Calculations on Ni(CO)<sub>4</sub> adsorbate on NiAl(100), Al-terminated with rev-vdW-DF2 (remark: some starts fell apart, so it may be short-lived) yield a d(Ni_ads–Al_surf), shortest of 2.41 angstrom, a d(C_ads–Al_surf), shortest of 2.08 angstrom, a d(O_ads–Al_surf), shortest of 1.85 angstrom, a longest intra-adsorbate Ni-C bond length of 2.02 angstrom and a longest intra-adsorbate C-O bond length of 1.31 angstrom.